Computed values

Within r2SCAN-D4//ωB97X-D3(BJ), the gas-phase dissociation CuCl(OH) → CuCl + OH (remark: not checked against measurements; the double hybrid and the other functionals disagree) is found to have a 0 K bond dissociation energy of 3.04 eV. Within HISS + transition-state theory with r2SCAN prefactors, V_O defect in amorphous InGaZnO4 (remark: a learned potential made the glass; not checked against measurements) is found to have a standard deviation among samples of the activation energy of the defect diffusivity D, charge +2, 100 to 400 °C of 0.20 eV. Within B3LYP-D4/C-PCM with no outer waters, [In(H3SiO4)(H2O)5]2+ in water (octahedral, singlet, ligand bound by 1 O, protonated at O ×3; ligand, in any protonation state: silicate) is found to have an oxygen–hydrogen bond length for the most positive hydrogen of 0.974 Å, a ZPVE of 452.9 kJ/mol and a coordination number of In of 6. The reaction [C6H6N]* + Ru(tmm)(CO)3 → [C6H6N]Ru(tmm)(CO)2* + CO (Ru(tmm)(CO)3 = tricarbonyl(trimethylenemethane)ruthenium) at a full inhibitor layer of aniline (bound by aniline + OH* → C6H6N* + H2O; 3.9 per nm²), less one molecule per cell, on amorphous Ta2O5 surface with an OH density of 4.7 nm⁻² (1.27 nm² surface unit cell) was studied in rev-vdW-DF2//r2SCAN+rVV10 (remark: not checked against measurements; from a constrained structure, not a true saddle; one patch of a glass that a learned potential made; the slab has a lower form), where its ΔE‡ relative to the separated reactants equals 1.93 eV and its activation energy Ea referenced to the adsorbed state equals 2.44 eV. gaseous ZrF(OH)2⁺ (singlet, cation of: fluorodihydroxozirconium) was studied in ωB97X-D3(BJ), where its stockholder (Hirshfeld) charge on Zr equals 1.37 e, its stockholder (Hirshfeld) charge on F equals -0.21 e and its partial charge per OH ligand by Hirshfeld partitioning equals -0.08 e. protonation of adsorbed acac by NH3* to form Hacac* and NH2* on Ir(211) (Hacac: acetylacetone (enol), acac: acetylacetonate) was studied in RPBE//rev-vdW-DF2 (remark: not checked against measurements), where its ΔEr (each adsorbed species calculated separately) equals 0.14 eV. Within r2SCAN, B substituting for O (BO) in ordered Hf0.5Zr0.5O2 [P-1] (ordered alloy, Wyckoff 2i, site environment 1 Hf + 2 Zr + 1 O, d_avg = 2.20 Å) is found to have a no. of unpaired e⁻ (charge +5) of 0.0, a no. of unpaired e⁻ (charge +3) of 0.0, a no. of unpaired e⁻ (charge +1) of 0.0, a no. of unpaired e⁻ (charge 0) of 1, a no. of unpaired e⁻ (charge -1) of 0.0 and a no. of unpaired e⁻ (charge -3) of 0.0. Within rev-vdW-DF2, Si2 on Al/Ir-terminated IrAl(110) (remark: this method missed its lab check) is found to have an energy of formation from SiH4(g) and H2(g) of -1.01 eV. An O atom (neighbours Zn at 1.90 Å (which has 4 O), In at 2.23 Å (6 O), In at 2.31 Å (5 O), In at 2.32 Å (6 O)) in a-In-Zn-O (cation ratio In:Zn = 1:1) (defect-free, melt-quenched sample 4, broadened by 1 eV, energy scale aligned to the experimental peak of ZnO) was studied in LAK with a full core hole on r2SCAN geometries (remark: not checked against measurements; a learned potential made the glass), where its σ_peak (O K-edge absorption, 1st of 3 peaks) equals 0.94 Mb, its peak absorption cross section at the oxygen K edge (2nd peak out of 3) equals 0.62 Mb and its peak absorption cross section σ_peak at the oxygen K edge (3rd peak out of 3) equals 0.60 Mb. Within ωB97M-V//ωB97X-D3(BJ), the gas-phase dissociation SiMe3(OEt)⁺ → SiMe3 + OEt⁺ (rearranged) (remark: not checked against measurements) is found to have a reaction energy for dissociation at 0 K of 2.19 eV. Within r2SCAN ΔSCF on r2SCAN+rVV10 geometries, a Cl atom (in a molecule with no bond to the surface; bonded to 2 F) of intact adsorbed ClF3 on 0.25 ML O(hcp)/Ru(0001)-(2×2) (adsorbed at a surface density of 0.99 × 10¹⁴ per cm²) (remark: not checked against measurements; partly dissociated, with a bond stretched by over 18%; at best metastable, as a reacted form is lower; a charge-transfer final state, so the main line may lie higher) is found to have a Cl 2p3/2 binding energy shift relative to Cl bonded to 3 F in gas-phase ClF3, with the work function of the adsorbate-free surface added of -6.68 eV and a Cl 2p3/2 binding-energy shift due to final-state effects, relative to chlorine bonded to 3 fluorine atoms in gaseous ClF3, after adding the work function of the surface without adsorbates of -5.74 eV. SiF4/a-HfO2 with 6.7 surface OH groups per nm² (undissociated, 0.84 molecules/nm²) was studied in r2SCAN+rVV10 (remark: one small patch, and a learned potential made the glass), where its E_def,surf equals 2.00 eV, its adsorbate contribution to the deformation energy equals 3.83 eV, its interaction energy of the deformed adsorbate and surface equals -7.47 eV, its nonlocal dispersion contribution to the adsorption energy equals -0.36 eV, its adsorption-induced change in zero-point energy equals 0.03 eV and its highest adsorbate harmonic frequency equals 824 1/cm. Within PBEsol, the band of the antisymmetric B-H stretch of BH2 bonded to Ge and Si (one mode per cell) at the reacting site after the step B2H6(g) → BH3* + BH3(g) (at the two atoms of one dimer (bare Si and bare Ge)) on Si(001)-(2×1) surface terminated with hydrogen except at the reaction site (2.4 nm² supercell) (remark: not checked against measurements; the product may have lower forms; rough, from few k-points) is found to have a per-cell infrared absorption intensity summed over x and y in the surface plane of 31 km/mol. A surface Cu atom (bonded to 9 Cu, and to B of the adsorbate; level with the adsorbate-free surface's top heavy atom; one of 2 alike) beside intact adsorbed BCl2 on Cu(111) (clean surface) (adsorbed at a surface density of 1.14 × 10¹⁴ per cm²) was studied in r2SCAN on r2SCAN+rVV10 geometries, where its Cu Bader charge (ground state) equals -0.03 e and its final-state Bader charge of Cu, including the core-hole charge equals 0.46 e. Within ωB97M-V//ωB97X-D3(BJ), gaseous AsI⁺ (cation of: arsenic monoiodide) is found to have a 2S+1 (ground state) of 2. Al at the coincidence-site interface formed by joining Cu(111) to Ti(0001) (solute coverage 1 atom per 0.66 nm², 4:3 coincidence cell, 30° rotation, Ti strained -0.6% and -0.6%) was studied in RPBE (remark: not checked against measurements; an idealized interface, with no sites tried inside the Ti), where its segregation energy at the most stable site, relative to a substitutional site in bulk Cu (negative = favorable segregation) equals -0.02 eV. Within r2SCAN ΔSCF on r2SCAN+rVV10 geometries, a Br atom (bonded to Ga of the surface) of reacted HBr (split into Br (on Ga) and H (on As)) on clean (110)-oriented GaAs surface (adsorbed at a surface density of 0.74 × 10¹⁴ per cm²) (remark: its lab check passed, but had no case like this; other products may be lower) is found to have a Br 3d5/2 core-level binding energy (CLBE, from the surface's pre-adsorption vacuum level, aligned to one measured peak) of 73.02 eV. Within scalar-relativistic Hartree-Fock, a two-atom system of uncharged Te and Pt in free space (pair energy minus the sum of the isolated-atom energies, lowest state found) (remark: not checked against measurements; lacks spin-orbit coupling, which matters here) is found to have an energy relative to the separated atoms at R = 1.2 Å of 139.8 eV, an energy relative to the separated atoms at R = 1.3 Å of 90.29 eV, an energy relative to the separated atoms at R = 1.4 Å of 57.38 eV, an energy relative to the separated atoms at R = 1.5 Å of 36.10 eV, an energy relative to the separated atoms at R = 1.6 Å of 22.29 eV and an energy relative to the separated atoms at R = 1.8 Å of 7.530 eV. Within r2SCAN, the Hf-F pair (HfSi–FO) in quartz (silica) [P3221] (charge -1, atom: Hf with 3 O at 1.95 to 2.00 Å and 1 F at 1.97 Å, part of the defect) is found to have a net Bader charge on Hf in the ground state of 2.48 e. A Zn atom (bonded to 4 O at 1.91 to 1.97 Å) in a-InGaZnO (In:Ga:Zn = 5:1:6) (defect-free quenched configuration #2) was studied in HSE06 on r2SCAN geometries (remark: such values missed their lab check; a learned potential made the glass), where its ⁶⁷Zn quadrupolar coupling constant C_Q equals -17.2 MHz. gaseous SbO2Br⁻ (doublet, anion of: bromodioxoantimony) was studied in ωB97X-D3(BJ), where its Sb–O interatomic distance (central atom to ligand) equals 1.840 Å, its r(Sb-Br) equals 2.613 Å, its Br–Sb–O valence angle equals 105 deg and its ∠O–Sb–O equals 119 deg. Within r2SCAN, bcc Mo asymmetric Σ27 35.4° (1 -4 1)/(-11 -4 5) grain boundary with interstitial C (stability rank 2 (of 67 sites, from the most stable down) by ML interatomic potential, 0.79 solute atoms per nm² of area) (remark: not checked against measurements; the solute changed the boundary's structure) is found to have an energy of segregation from the most favorable bulk Mo site (negative for exothermic segregation) of -2.56 eV. chlorine interstitial (Cl_i) in a-In-Ga-Zn-O with In:Ga:Zn = 4:1:1 (at a site where it rests at charge -1 as a chloride ion, with Cl bonded to In at 2.61 Å, In at 2.65 Å, In at 2.91 Å, In at 2.92 Å, Fermi level at the conduction band minimum, against ½Cl2) was studied in HISS (remark: a learned potential made the glass; not checked against measurements; one site in one model; includes a lasting rearrangement of the glass), where its formation energy of the defect in the -1 charge state equals -0.71 eV. Within rev-vdW-DF2, solid Ga(C8H20N3)H2 (C8H20N3 has SMILES CN(C)CC[N-]CCN(C)C) (molecular crystal, space group Pbcn, 4 formula units per primitive cell) (remark: this method missed its lab check on differences between like compounds; this functional's sublimation energies depend on the pseudopotentials) is found to have a vibrationless sublimation energy Δ_subE at 0 K of 88.8 kJ/mol, an estimated sublimation enthalpy ΔH_sub at 298 K (static ΔE_sub − 2RT) of 83.9 kJ/mol, an E_coh (relative to isolated molecules at the in-crystal geometry) of 89.9 kJ/mol and a molecular relaxation energy (gas-phase minimum minus isolated molecule at its crystal geometry) of -1.1 kJ/mol. the gas-phase reaction P(NMe2)3 + H2O → P(NMe2)2(OH) + HNMe2 was studied in r2SCAN-D4//PBE0-D3(BJ) (remark: not checked against measurements; the barrier from the reactants' complex may be much higher), where its apparent enthalpy barrier of the single step at 298 K, relative to infinitely separated reactants equals 107.7 kJ/mol. the exchange reaction Si(OH)3(OHf(OH)3) + H3PO4 → P(O)(OH)2(OHf(OH)3) + Si(OH)4 in aqueous medium (in pure water, 1 M undissociated molecules, continuum solvation only) was studied in ωB97M-V/C-PCM//B3LYP-D4 (remark: checked against only a few measurements), where its Gibbs free energy of reaction at 25 °C equals 4.0 kJ/mol. Within LDA, a rutile cell of 8 TiO2 formula units in which 1 Be and 2 Sb occupy Ti sites (most stable configuration found, cell and ions fully relaxed, P1 symmetry, ideal rutile axes (a ≤ b)) (remark: not checked against measurements; the rutile cell is partly reconstructed) is found to have a lattice parameter along the a axis of 4.563 Å, a lattice parameter b of 4.681 Å, a c of 2.933 Å, a unit-cell volume per formula unit (V/Z) of 31.32 Å^3 and a maximum lattice angle deviation from 90° of 0.4 deg. Within DLPNO-CCSD(T)/CBS//B3LYP-D4 plus ωB97M-V/SMD solvation with no outer waters and a literature proton hydration energy, the aqueous equilibrium [Al(C6H5O7)(H2O)3] ⇌ [Al(C6H5O7)(OH)(H2O)2]⁻ + H⁺ (ligand, in any protonation state: citrate) (remark: the same calculation in ωB97M-V/SMD missed its lab check; the method's mean absolute error on like measurements is 4.4 log units) is found to have a −log Ka at 25 °C of 5.3. Within r2SCAN+rVV10 on rev-vdW-DF2 geometries, one Ga atom on free-standing monolayer 1H-TaS2 with one Ta vacancy (remark: not checked against measurements; a trap on the path costs more to leave; noisy, as this method makes the sheet falsely magnetic) is found to have an out-of-plane migration barrier through the layer from the landing site of 0.04 eV. A Ga atom (bonded to 4 O; 3.81 Å from the defect) at an O vacancy (charge 0; the missing O was bonded to 3 Ga; nearest metals Ga at 1.5 Å, Ga at 1.6 Å, Ga at 2.3 Å, In at 3.1 Å and Ga at 3.4 Å) in amorphous In-Ga oxide (In:Ga = 1:5) was studied in r2SCAN (remark: not checked against measurements; a learned potential made the glass; with the core hole its sign may differ), where its initial-state Ga 1s core-level shift (CLS) from the mean Ga binding energy in the defect-free film equals 0.14 eV and its initial-state ΔBE(Ga 1s) vs. the same atom without the defect equals 0.24 eV. Within r2SCAN+rVV10, the reaction Cu(PMe3)* + 2 Cl* → Cu vacancy + CuCl2(PMe3)(g) at a top Cu atom (originally bonded to 4 Cl) on CuCl2(001) (1.67 nm² cell) (remark: not checked against measurements; a lower magnetic state may exist; a state may be metastable) is found to have a desorption energy (E_des) of the etch product of 2.49 eV. Within r2SCAN+rVV10, brookite TiO2 with 2 Pb for Ti and 2 O vacancies in 8 formula units (stress-free, lowest-energy arrangement identified) (remark: this method missed its lab check; the rutile cell is probably only metastable; the rutile cell is partly reconstructed; the brookite cell is probably only metastable; the brookite cell is partly reconstructed; these methods wrongly put other TiO2 phases below rutile; the brookite cell's phonons weren't tested) is found to have an energy difference ΔE relative to the rutile structure of -85.4 meV per formula unit.